{"compound": "two-layer pseudowollastonite (monocalcium silicate)", "method": "r2SCAN", "mass per unit volume [g/cm3]": 2.93, "energy relative to the most stable decomposition products [meV/atom]": 17, "cohesion energy [eV/atom]": 6.30, "measured": "density 2.9 g/cm³ (pseudowollastonite)"}
{"compound": "Bi5Ir2O12", "space_group": "C2/m", "system": "(10-1) face", "method": "RPBE", "RPBE adsorption energy of H [eV]": -0.90}
{"compound": "LaPd6As4", "space_group": "P-6m2", "method": "r2SCAN", "bulk modulus B [GPa]": 133}
{"compound": "Y4Ti3SnO14", "space_group": "R-3m", "method": "r²SCAN+U", "ΔEf [eV/atom]": -3.49}
{"compound": "YNi4B", "space_group": "P6/mmm", "system": "(0001) surface", "method": "r2SCAN", "remark": "on the Ni side of (0001), with the saddle 0.27 eV below the gas", "H2 dissociation barrier starting from the gas-phase molecule at the r2SCAN level [eV]": 0}
{"compound": "Ni2HfSi", "space_group": "Pnma", "method": "r2SCAN", "ΔEf [eV/atom]": -0.77}
{"compound": "BaAgInSn2", "space_group": "I-4m2", "method": "r²SCAN+rVV10", "V/N [Å^3/atom]": 28.5}
{"compound": "ThCu6Si2", "space_group": "P4/mmm", "method": "r2SCAN", "lowest formation energy of an AB + BA antisite defect pair [eV]": 0.39}
{"compound": "RbSbS2", "space_group": "P-1", "system": "neutral Sb vacancy", "method": "r²SCAN+rVV10", "vacancy-induced change in total magnetic moment [μ_B]": 1}
{"compound": "Tl2ZrBr6", "space_group": "R-3", "method": "r²SCAN+rVV10", "ΔEf [eV/atom]": -1.36}
{"compound": "In2SnTe", "space_group": "I-42d", "method": "the study of doping limits (r²SCAN+rVV10, against HSE06's band edges)", "p-type pinning level E_pin − E_VBM [eV]": 0.09, "E_CBM − E_pin for n-type doping [eV]": -0.42}
{"compound": "ZrV2Se4", "space_group": "Cm", "method": "r2SCAN", "elastic shear modulus [GPa]": 42, "Young's modulus of elasticity [GPa]": 104}